DFT results

| Compound | Space group | Case | Theory | Remark | Result |
|---|---|---|---|---|---|
| monoclinic HfO2 | P21/c | Li on Hf's site, net spin 1 μB at charge -2 and 0 μB at charge -3 | r2SCAN | one charge is never the lowest (negative U); the host also self-traps holes; from an extrapolated curve; such barriers missed their lab check, and real ones can be far lower | classical hole capture barrier at charge -3 from the configuration coordinate diagram 0.00 eV; hole capture barrier from Marcus theory (initial charge state -3) 0.02 eV |
| InGaZnO4 | P2/m | Si on Ga's site next to a vacancy of O, with its cations ordered, on the O site with 1 Ga + 3 In neighbours at a mean 2.15 Å, net spin 0 μB at charge +3 and 1 μB at charge +2 | r2SCAN | one charge is never the lowest (negative U); the pair isn't bound at some charges; such barriers missed their lab check, and real ones can be far lower | classical hole capture barrier at charge +2 from the configuration coordinate diagram 0.18 eV |
| alpha-quartz SiO2 | P3221 | Zn on Si's site, net spin 1 μB at charge +1 and 0 μB at charge 0, in a metastable form at charge +1 | HSE06 | it has rearranged away from the named sites; the same atoms are lower as another defect; one vibration describes it poorly; such barriers missed their lab check, and real ones can be far lower | classical hole capture barrier at charge 0 from the configuration coordinate diagram 0.02 eV; hole capture barrier from Marcus theory (initial charge state 0) 0.05 eV |
| beta-Si3N4 | P63/m | Cr on Si's site, net spin 3 μB at charge -1 and 4 μB at charge -2 | r2SCAN | such barriers missed their lab check, and real ones can be far lower | classical electron capture barrier at charge -1 from the configuration coordinate diagram 0.13 eV; Marcus electron-capture barrier, q = -1 0.10 eV |
| 4H-silicon carbide | P63mc | Cu substitutional on Si, on the hexagonal site of Si, net spin 2 μB at charge -1 and 1 μB at charge -2 | DD-r2SCAN | from an extrapolated curve; such barriers missed their lab check, and real ones can be far lower | classical electron capture barrier at charge -1 from the configuration coordinate diagram 1.19 eV |